r2SCAN meta-GGA predicts that Co2Fe4MnPd (No. 123) has a density of states within about 0.4 eV of the Fermi level of 0.711 states/eV per atom, a spin polarisation near the Fermi level of -61.17 %, a largest spin moment on one atom of 3.359 μB and an energy relative to the I4/mmm order of 5.632 meV/atom.
GGA-PBEsol gives Hf3S4Se4W (No. 9) a density of states within about 0.4 eV of the Fermi level of 0.415 states/eV per atom and an energy relative to the R3m order of 8.679 meV/atom.